DFT results

Calculations on Pd2Co2Ni2Ge3 [Amm2] with SOGGA yield a volume of 12.5 Å³ per atom.